Calculated properties

## ordered PbSi0.5Ge1.5 (Cm), ε = +3.6% along [001], all other strain components zero
GGA-PBEsol results
mean NN distance: 2.552 Å
minimum first-shell distance around Ge: 2.432 Å
largest Ge–ligand distance in the first coordination shell: 2.763 Å

## CdZn3SO3 (Pm), (001) plane strained biaxially by +1.5%, remaining dimensions unchanged
GGA-PBEsol results
mean NN distance: 2.042 Å
minimum first-shell distance around Cd: 2.186 Å
largest Cd–ligand distance in the first coordination shell: 2.572 Å

## IrPtSi2 (iridium platinum silicide) (Pmn2_1), ε = -2.25% along [010], all other strain components zero
GGA-PBEsol results
mean NN distance: 2.393 Å
minimum first-shell distance around Pt: 2.388 Å
largest Pt–ligand distance in the first coordination shell: 2.976 Å

## MnCl2 (manganese chloride), freestanding sheet, lattice fixed to that of MgCl2
GGA-PBE results
mean NN distance: 2.541 Å
thickness between the outermost atoms: 2.815 Å
average distance from the Mn site to its 6 nearest neighbors: 2.541 Å

## Li-Mg-Pb compound Li2MgPb (Fm-3m), lattice fixed to that of Li2CdPb
GGA-PBEsol results
mean NN distance: 2.917 Å
average distance from the Mg site to its 8 nearest neighbors: 2.917 Å

## Sr2HfNbO6 (strontium hafnium niobium oxide) (P4/mmm), ε = +2.25% along [110], all other strain components zero
LDA results
mean NN distance: 2.177 Å
minimum first-shell distance around Sr: 2.847 Å
largest Sr–ligand distance in the first coordination shell: 2.880 Å

## shandite-type Co3InSnS2, (11-20) plane strained biaxially by +3%, remaining dimensions unchanged
GGA-PBE results
mean NN distance: 2.335 Å
minimum first-shell distance around Sn: 2.652 Å
largest Sn–ligand distance in the first coordination shell: 2.712 Å

## TaHf2Si3C6 (P3m1), on the lattice of TaTi2Si3C6
GGA-PBEsol results
mean NN distance: 1.924 Å
average distance from the Hf site to its 4 nearest neighbors: 2.064 Å

## SnNiBr4, sheet
GGA-PBEsol results
mean NN distance: 2.608 Å
thickness between the outermost atoms: 3.160 Å
lattice parameter along the a axis: 3.822 Å
cell length b: 7.130 Å
average distance from the Sn site to its 6 nearest neighbors: 2.951 Å

## ScGaAl2N4 (scandium gallium aluminum nitride) (Pm), shear strain of +5.4% between the [001] and [010] directions
GGA-PBE results
mean NN distance: 1.926 Å
minimum first-shell distance around Ga: 1.927 Å
largest Ga–ligand distance in the first coordination shell: 1.998 Å

## CsGaRe2O6 (cesium gallium rhenium oxide) (P4/mmm), (001) plane strained biaxially by -3%, remaining dimensions unchanged
GGA-PBEsol results
mean NN distance: 1.974 Å
minimum first-shell distance around Ga: 1.856 Å
largest Ga–ligand distance in the first coordination shell: 1.856 Å

## Mn-Fe compound MnFe3 (C2/m), (001) plane strained biaxially by +2%, remaining dimensions unchanged
GGA-PBE results
remark: doubtful
mean NN distance: 2.513 Å
minimum first-shell distance around Fe: 2.511 Å
largest Fe–ligand distance in the first coordination shell: 2.573 Å

## CoNi3Ge4 (cobalt nickel germanide) (Pm), ε = -3% along [001], all other strain components zero
GGA-PBEsol results
mean NN distance: 2.303 Å
minimum first-shell distance around Ni: 2.295 Å
largest Ni–ligand distance in the first coordination shell: 2.759 Å

## GeSb2Te4, sheet, -1% biaxial strain in its plane
GGA-PBE results
mean NN distance: 2.971 Å
thickness between the outermost atoms: 11.22 Å
minimum first-shell distance around Ge: 2.818 Å
largest Ge–ligand distance in the first coordination shell: 2.818 Å

## CuInIr4O8 (copper indium iridium oxide) (F-43m), ε = +2.4% along [110], all other strain components zero
GGA-PBE results
mean NN distance: 2.106 Å
minimum first-shell distance around Ir: 2.083 Å
largest Ir–ligand distance in the first coordination shell: 2.106 Å

## C, freestanding sheet, biaxial strain ε∥ = +3%
GGA-PBEsol results
mean NN distance: 1.463 Å
thickness between the outermost atoms: 0.000 Å
minimum first-shell distance around C: 1.463 Å
largest C–ligand distance in the first coordination shell: 1.463 Å

## BiSb3Te6, freestanding sheet, biaxial strain ε∥ = +1%
GGA-PBE results
mean NN distance: 3.046 Å
thickness between the outermost atoms: 7.394 Å
minimum first-shell distance around Bi: 3.097 Å
largest Bi–ligand distance in the first coordination shell: 3.244 Å

## PdPtGeSi (Pmm2), lattice fixed to that of PdNiGeSi
GGA-PBEsol results
mean NN distance: 2.450 Å
average distance from the Pt site to its 10 nearest neighbors: 2.633 Å

## ZrScInC (P-6m2), -3% biaxial strain in the (10-10) plane, other dimensions held
r²SCAN results
mean NN distance: 2.464 Å
minimum first-shell distance around Sc: 2.290 Å
largest Sc–ligand distance in the first coordination shell: 2.330 Å

## Sn4SSeTe2, freestanding sheet
rev-vdW-DF2 results
mean NN distance: 2.779 Å
thickness between the outermost atoms: 8.842 Å
lattice parameter along the a axis: 4.307 Å
cell length b: 4.618 Å
average first-shell bond length around the Sn site: 2.847 Å

## Sr4ZrTi3O12 (strontium zirconium titanium oxide) (Pmmm), (010) plane strained biaxially by +1%, remaining dimensions unchanged
r²SCAN results
mean NN distance: 2.125 Å
minimum first-shell distance around Zr: 2.017 Å
largest Zr–ligand distance in the first coordination shell: 2.085 Å

## rutile FeF2, lattice fixed to that of CoF2
GGA-PBE results
mean NN distance: 1.982 Å
average distance from the Fe site to its 6 nearest neighbors: 2.064 Å

## Bi4Sb2Se9, freestanding sheet
GGA-PBEsol results
mean NN distance: 2.843 Å
thickness between the outermost atoms: 7.021 Å
lattice parameter along the a axis: 4.071 Å
cell length b: 21.20 Å
average first-shell bond length around the Se site: 2.926 Å

## MgSnO2 (magnesium tin oxide) (P2_1/m), shear strain of +3.6% between the [001] and [010] directions
r²SCAN+D3(BJ) results
mean NN distance: 2.022 Å
minimum first-shell distance around Mg: 1.979 Å
largest Mg–ligand distance in the first coordination shell: 2.008 Å